Calculated properties

According to WC, Zr4C2N in Cmmm (remark: doubtful: it includes the strain energy of another functional's geometry) has an energy of mixing from Zr4N3 and Zr4C3 in the Cmmm structure of -12.17 meV/atom.